Calculated properties

| Compound | Symmetry | System | Method | Remark | Result |
|---|---|---|---|---|---|
| Mg₂InN | - | (11-20)-oriented slab, ~8 Å thick, indexed on the ordered crystal's axes, outermost In replaced by Tl | DFT (PBEsol) | doubtful | density of states within about 0.2 eV of the Fermi energy 0.283 states/eV per atom |
| SrIr2CuGa4 | R-3m | - | HSE06 hybrid DFT | - | density of states within about 0.2 eV of the Fermi energy 0.391 states/eV per atom |
| GdCo₂B₂ | - | (101)-oriented slab, around 10 angstroms thick, outermost cobalt swapped out for platinum | DFT (PBEsol) | - | density of states within about 0.2 eV of the Fermi energy 0.663 states/eV per atom; spin polarization P close to the Fermi level 2.83 %; largest atomic spin magnetic moment 6.986 μ_B |
| YCuP | - | (11-20)-oriented slab, film thickness ~8 Å, plane indexed on the ordered lattice | DFT (PBEsol) | - | density of states within about 0.2 eV of the Fermi energy 0.729 states/eV per atom |
| (110)-oriented LaScGa₂ surface | Fm-3m | film 7.5 angstroms in thickness | HISS | - | density of states within about 0.2 eV of the Fermi energy 0.842 states/eV per atom |
| (010)-oriented Ti₃Ir surface | Immm | film 4.4 angstroms in thickness | HSE06 hybrid DFT | - | density of states within about 0.2 eV of the Fermi energy 1.254 states/eV per atom |
| (110)-oriented Au₃Ag₂ surface | I4/mmm | film 4.0 angstroms in thickness | r2SCAN meta-GGA | - | density of states within about 0.2 eV of the Fermi energy 0.220 states/eV per atom |
| (001)-oriented TaV₅W₆ surface | Immm | film 13.0 angstroms in thickness | r2SCAN meta-GGA | - | density of states within about 0.2 eV of the Fermi energy 0.862 states/eV per atom |
| CaCo₄Sn₆ | - | (001)-oriented slab, ~9 Å thick, indexed on the ordered crystal's axes, outermost Sn replaced by Pb | DFT-LDA | - | density of states within about 0.2 eV of the Fermi energy 0.570 states/eV per atom |
| Au₄Ag₃Sn₂ | C2/m | - | DFT (PBEsol) | - | density of states within about 0.2 eV of the Fermi energy 0.252 states/eV per atom |
| Rh₃PtAl₄ | P4/mmm | - | DFT (PBEsol) | - | density of states within about 0.2 eV of the Fermi energy 0.309 states/eV per atom; modulus of rigidity (Hill average) 81.07 GPa; VRH-averaged elastic modulus E 215.4 GPa; C11 307.9 GPa; C12 143.5 GPa; C13 182.8 GPa |
| (11-20)-oriented BaPdCuSi surface | R3m | film 6.3 angstroms in thickness | DFT (PBEsol) | - | density of states within about 0.2 eV of the Fermi energy 0.591 states/eV per atom |